Simulation summary

| formula | case | method | remark | E_c − E(+1/-1) between the ground-state sites of the two charge states (q = -1: hydride only) [eV] |
|---|---|---|---|---|
| H_i in low-density a-InGaZnO4 (ρ = 5.24 g/cm³) | mean over samples | HSE06 (relaxed in HSE06) | a learned potential made the glass; not checked against measurements; the RPA puts such levels lower in energy | -0.60 |